DFT results

Formula & Space group & Case & Theory & Calculated band gap [eV] & measured \\
\hline
zinc-blende CdTe & F-43m & +3% biaxial strain in the (111) plane & r²SCAN & 0.90 & unstrained CdTe (F-43m): band gap = 1.56 eV (bulk) \\
MgZnSi2O6 & R3 & -2.4% uniaxial strain along [11-20] & HSE & 6.74 & - \\
Sr₁₀As₅ClBr₄ & #166 & - & GGA-PBEsol & 1.27 & - \\
LiNCO & #160 & - & GGA-PBEsol & 4.65 & - \\
Cd₂SiO₄ & #122 & in the unit cell of Zn₂SiO₄ & GGA-PBEsol & 1.74 & - \\
Hf₂N₂O & #36 & - & B3LYP & 4.84 & - \\
Al₂InGaO₆ & #187 & - & HSE06@PBE & 3.33 & - \\
Sc₃InAlN₅ & #160 & - & GGA-PBE & 0.88 & - \\